1. Ba₂CaTe₃ (P3̄m1), native Ca interstitial (Caᵢ), in the growth environment that most promotes this defect: r2SCAN+rVV10 with HSE06 band edges energy of formation for net charge +2 with the electron chemical potential at the VBM -1.91 eV
2. HfO₄Ti (I4̄m2), vacancy on the Hf sublattice (VHf): DFT-HSE06 (remark: further charges may be stable; By its imaginary polar vibration the perfect crystal would distort at 0 K, and these numbers are for the undistorted form) transition level ε(2+/1+) measured from the VBM 0.94 eV, transition level ε(2+/1+) measured down from the CBM 2.82 eV, transition level ε(1+/4−) measured from the VBM 1.37 eV, transition level ε(1+/4−) measured down from the CBM 2.40 eV